First-principles data

[PBE] RhRu2 [P-3m1], (0001) surface, 13.2 Å film: work function = 5.22 eV
[PBE] SrBa3O2I4 [Cm]: mean distance from Sr to its 2 nearest neighbours = 2.394 Å, mean distance from Ba to its 2 nearest neighbours = 2.557 Å